Calculated properties

We ran r²SCAN+rVV10 on KNdSiS4 (space group P21) and found that its electron effective mass is 1.30 m_e.

We ran DFT (r2SCAN) on BrO4Y3 (space group Cmcm, no. 63) and found that its electron effective mass is 0.50 m_e.